Relaxed structures from a DFT study of Be on B's site next to C on N's site in BN (P63/mmc); at the measured lattice

They can include metastable forms, forms that only their symmetry keeps from distorting, and reference structures, such as a clean host or a free molecule. Many lattices were held, and may come from another functional. Learned potentials proposed many of the starting structures, and made any amorphous part.

A supercell with the defect (83 B, 1 Be, 1 C and 83 N atoms, charge +1, net moment 1 μB), relaxed in HSE06:
168
Lattice="-8.764 6.5056 -6.661 -8.764 6.5056 6.661 8.764 6.5056 -6.661" pbc="T T T"
N -2.559 11.574 -11.311
N 0.056 11.576 -11.315
C -1.249 13.809 -11.318
Be -1.249 12.254 -10.514
N -1.251 12.265 -8.639
B -1.251 13.74 -8.455
N -2.505 10.103 -8.358
N 0.002 10.102 -8.357
B -2.526 11.535 -8.428
B 0.023 11.535 -8.427
N -3.756 12.271 -8.36
B -3.759 13.72 -8.357
N -2.503 14.441 -8.376
B -6.263 9.379 -8.322
B -3.762 9.376 -8.329
B -1.252 9.376 -8.347
B 1.259 9.376 -8.329
B 3.76 9.379 -8.322
N -5.009 10.103 -8.329
N 2.506 10.103 -8.329
B -5.014 11.547 -8.331
N -6.26 12.272 -8.323
B -6.262 13.718 -8.324
N -5.006 14.44 -8.333
B -5.008 15.888 -8.325
N -6.259 16.609 -8.314
N -7.466 7.253 -5.054
N 4.966 7.252 -5.059
B -6.221 7.984 -5.052
B 3.722 7.983 -5.055
N -6.245 5.085 -4.988
N -3.747 5.086 -5.008
N -1.25 5.086 -5.004
N 1.247 5.086 -5.009
N 3.744 5.085 -4.989
B -4.99 5.812 -5.014
B -2.497 5.811 -5.006
B -0.003 5.811 -5.006
B 2.489 5.812 -5.015
N -4.985 7.256 -5.029
N -2.496 7.256 -5.006
N -0.004 7.256 -5.007
N 2.485 7.256 -5.031
B -8.687 7.986 -4.991
B -3.738 7.982 -5.017
B -1.25 7.981 -5.005
B 1.239 7.982 -5.018
B 6.188 7.985 -4.996
N -8.743 9.425 -4.991
N -6.243 9.428 -5.031
N -3.746 9.428 -5.018
N -1.25 9.427 -5.01
N 1.246 9.427 -5.018
N 3.744 9.427 -5.033
B -10.014 10.139 -4.991
B -7.489 10.155 -5.007
B -4.993 10.153 -5.02
B -2.497 10.151 -5.012
B -0.002 10.151 -5.012
B 2.493 10.152 -5.02
N -10.014 11.579 -5.003
N -7.504 11.595 -5.004
N -5 11.596 -5.011
N -2.5 11.597 -5.017
N 0 11.596 -5.016
B -8.76 12.31 -5.003
B -6.251 12.318 -5.007
B -3.75 12.319 -5.01
B -1.25 12.319 -5.007
N -8.763 13.756 -4.997
N -6.256 13.762 -5.004
N -3.753 13.763 -5.008
N -1.25 13.763 -5.012
B -10.014 14.479 -4.989
B -7.509 14.476 -4.993
B -5.003 14.483 -5.003
B -2.501 14.486 -5.006
N -7.51 15.927 -4.971
N -5.004 15.93 -4.999
B -6.25 16.648 -4.979
B -7.482 5.812 -4.933
B 4.981 5.812 -4.935
N -10.014 15.93 -4.946
B -8.757 16.642 -4.895
B -2.503 2.875 -1.654
B -0.001 2.875 -1.654
N -3.755 3.598 -1.658
N -1.252 3.597 -1.652
N 1.251 3.598 -1.658
B -6.253 5.041 -1.669
B -3.754 5.043 -1.659
B -1.252 5.044 -1.657
B 1.25 5.043 -1.66
N -7.511 5.766 -1.697
N -5.007 5.766 -1.661
N -2.504 5.766 -1.657
N 0 5.766 -1.657
B -7.508 7.215 -1.694
B -5.006 7.212 -1.662
B -2.503 7.212 -1.654
B 0 7.212 -1.655
N -8.764 7.935 -1.714
N -6.261 7.934 -1.671
N -3.756 7.935 -1.655
N 1.253 7.935 -1.655
B -11.268 9.387 -1.68
B -8.763 9.387 -1.679
B -6.259 9.382 -1.663
N -12.519 10.104 -1.666
N -10.016 10.105 -1.68
N -7.512 10.104 -1.665
N -5.008 10.103 -1.653
B -15.024 11.549 -1.652
B -5.007 11.549 -1.652
B -12.521 11.551 -1.662
B -10.016 11.553 -1.668
B -7.511 11.551 -1.661
N -13.772 12.272 -1.658
N -11.268 12.273 -1.666
N -8.764 12.273 -1.666
N -6.259 12.272 -1.657
B -13.774 13.717 -1.659
B -11.269 13.718 -1.664
B -8.762 13.718 -1.664
B -6.258 13.717 -1.659
N -15.025 14.44 -1.657
N -12.521 14.441 -1.662
N -10.016 14.442 -1.668
N -7.511 14.44 -1.661
N -5.007 14.44 -1.658
N -1.252 7.935 -1.649
B -3.755 9.38 -1.649
B -1.252 9.38 -1.642
B 1.252 9.381 -1.65
N -2.504 10.103 -1.637
N 0 10.103 -1.637
B -2.503 11.549 -1.64
B 0 11.549 -1.64
N -3.755 12.271 -1.642
N -1.252 12.272 -1.636
B -3.755 13.717 -1.648
B -1.252 13.717 -1.644
N -2.503 14.44 -1.643
N -6.263 5.09 1.65
N -2.52 2.918 1.667
B -3.774 3.649 1.652
N -3.76 5.088 1.657
B -7.514 5.813 1.651
B -5.013 5.811 1.654
B -2.504 5.803 1.658
N -2.501 7.25 1.664
N -7.511 7.257 1.653
N -5.008 7.255 1.657
B -8.763 7.98 1.655
B -6.261 7.977 1.658
B -3.755 7.968 1.668
N -11.265 9.425 1.656
N -8.763 9.424 1.656
N -6.26 9.423 1.663
N -3.755 9.419 1.691
B -12.514 10.147 1.657
B -10.014 10.147 1.657
B -7.515 10.147 1.658
B -5.015 10.142 1.683
B -2.508 10.133 1.767
N -7.512 5.766 5.019
B -7.513 7.211 5.013
N -8.764 7.934 5.018

A supercell with the defect (83 B, 1 Be, 1 C and 83 N atoms, charge +1, net moment 3 μB), relaxed in HSE06:
168
Lattice="-8.764 6.5056 -6.661 -8.764 6.5056 6.661 8.764 6.5056 -6.661" pbc="T T T"
C -1.248 13.816 -11.497
N -2.578 11.539 -11.3
N 0.081 11.539 -11.299
Be -1.248 12.151 -10.601
N -1.251 12.292 -8.726
B -2.527 11.558 -8.48
B 0.025 11.559 -8.479
B -1.251 13.765 -8.493
B -1.251 9.397 -8.378
N -2.503 10.126 -8.392
N 0.001 10.126 -8.391
N -3.754 12.293 -8.385
B -3.759 13.742 -8.378
N -2.501 14.461 -8.403
B -6.263 9.399 -8.327
B -3.761 9.398 -8.347
B 1.259 9.398 -8.346
B 3.761 9.399 -8.327
N -5.008 10.124 -8.34
N 2.506 10.124 -8.339
B -5.013 11.567 -8.343
N -6.259 12.292 -8.33
B -6.261 13.738 -8.33
N -5.005 14.46 -8.341
B -5.007 15.909 -8.331
N -6.258 16.629 -8.317
N -6.231 5.07 -4.98
N -3.741 5.073 -5.016
N -1.249 5.073 -5.018
N 1.244 5.073 -5.016
N 3.734 5.07 -4.981
B -4.981 5.798 -5.004
B -2.493 5.799 -5.016
B -0.004 5.799 -5.016
B 2.484 5.798 -5.005
N -4.977 7.243 -5.005
N -2.492 7.244 -5.017
N -0.005 7.244 -5.017
N 2.48 7.243 -5.006
B -6.21 7.973 -4.987
B -3.733 7.971 -5.015
B -1.249 7.97 -5.017
B 1.236 7.971 -5.015
B 3.713 7.973 -4.988
N -8.735 9.423 -4.987
N -6.238 9.416 -5.01
N -3.742 9.415 -5.02
N -1.248 9.415 -5.023
N 1.245 9.415 -5.02
N 3.741 9.416 -5.01
B -10.013 10.128 -4.996
B -7.484 10.148 -5.011
B -4.989 10.14 -5.019
B -2.495 10.139 -5.023
B -0.002 10.139 -5.022
B 2.492 10.14 -5.019
N -10.012 11.57 -5.017
N -7.499 11.586 -5.022
N -4.996 11.583 -5.025
N -2.497 11.584 -5.031
N 0 11.584 -5.03
B -8.758 12.297 -5.022
B -6.246 12.305 -5.025
B -3.747 12.306 -5.026
B -1.248 12.307 -5.023
N -8.76 13.743 -5.021
N -6.25 13.747 -5.025
N -3.749 13.75 -5.026
N -1.248 13.75 -5.031
B -10.012 14.465 -5.012
B -7.503 14.457 -5.018
B -4.998 14.469 -5.023
B -2.498 14.473 -5.024
N -10.012 15.915 -4.965
N -7.5 15.906 -4.997
N -4.998 15.915 -5.017
B -6.241 16.633 -4.994
B -7.466 5.791 -4.872
B 4.969 5.791 -4.873
N -7.452 7.24 -4.922
N 4.955 7.24 -4.923
B -8.666 7.988 -4.915
B 6.169 7.988 -4.915
B -8.745 16.616 -4.908
B -2.502 2.894 -1.658
B 0 2.894 -1.658
N -3.754 3.617 -1.663
N -1.251 3.617 -1.659
N 1.253 3.617 -1.663
B -6.252 5.062 -1.681
B -3.753 5.063 -1.666
B -1.251 5.063 -1.666
B 1.251 5.063 -1.666
N -7.512 5.787 -1.723
N -5.007 5.786 -1.668
N -2.503 5.786 -1.666
N 0.001 5.786 -1.666
B -7.507 7.236 -1.716
B -5.005 7.232 -1.668
B -2.502 7.232 -1.663
B 0 7.231 -1.663
N -8.765 7.956 -1.742
N -6.261 7.955 -1.679
N -3.756 7.954 -1.661
N -1.251 7.954 -1.657
N 1.254 7.954 -1.661
B -11.267 9.409 -1.695
B -8.763 9.409 -1.695
B -6.259 9.403 -1.669
B -3.755 9.4 -1.654
B 1.253 9.401 -1.654
N -12.518 10.125 -1.674
N -10.015 10.126 -1.692
N -7.512 10.125 -1.673
N -5.008 10.123 -1.656
B -15.023 11.57 -1.654
B -12.52 11.572 -1.669
B -10.015 11.574 -1.679
B -7.51 11.572 -1.669
B -5.006 11.57 -1.653
N -13.771 12.293 -1.661
N -11.267 12.295 -1.676
N -8.763 12.295 -1.676
N -6.259 12.293 -1.661
B -13.773 13.738 -1.663
B -11.268 13.739 -1.677
B -8.762 13.739 -1.676
B -6.257 13.738 -1.663
B -3.754 13.737 -1.65
N -15.024 14.46 -1.659
N -12.52 14.462 -1.672
N -10.015 14.464 -1.686
N -7.51 14.462 -1.672
N -5.006 14.46 -1.659
B -1.251 9.4 -1.647
N -2.503 10.123 -1.641
N 0.001 10.123 -1.641
B -2.502 11.569 -1.642
B 0 11.569 -1.642
N -3.755 12.291 -1.642
N -1.251 12.291 -1.639
B -1.251 13.736 -1.644
N -2.503 14.459 -1.647
B -3.777 3.642 1.649
N -6.265 5.078 1.637
N -3.762 5.08 1.639
B -7.514 5.8 1.636
B -5.015 5.799 1.636
B -2.503 5.791 1.639
N -7.512 7.244 1.635
N -5.011 7.241 1.636
N -2.501 7.238 1.64
B -8.763 7.967 1.637
B -6.263 7.963 1.639
B -3.758 7.951 1.643
N -11.262 9.411 1.639
N -8.763 9.411 1.639
N -6.263 9.409 1.644
B -12.508 10.134 1.643
B -10.013 10.135 1.642
B -7.517 10.134 1.643
N -2.526 2.917 1.674
N -3.761 9.4 1.664
B -5.02 10.128 1.667
B -2.516 10.11 1.753
N -7.511 5.786 5.019
B -7.512 7.231 5.011
N -8.763 7.954 5.014
